First-principles data

We ran HSE06 hybrid DFT on extra H atom at an interstitial site near the amorphous Al2O3/amorphous SiO2 interface (distance to interface 1 = 2.1 Å, in a-Al2O3, CN(O) = 1 at q = +1, CN(Al) = 2 at q = -1) (remark: one site in one model; a metastable level; its depth differs with its charge; this method missed its lab check; includes rebonding) and found that its Franck–Condon (vertical) transition level from charge 0 to -1, above E_v of a-Al2O3 is 5.17 eV, its relaxation energy after the vertical transition from charge 0 to -1 is 3.26 eV, its Franck–Condon (vertical) transition level from charge -1 to 0, above E_v of a-Al2O3 is 0.02 eV, its relaxation energy after the vertical transition from charge -1 to 0 is 1.90 eV and its ΔQ (0/-1) is 4.8 amu^½ Å.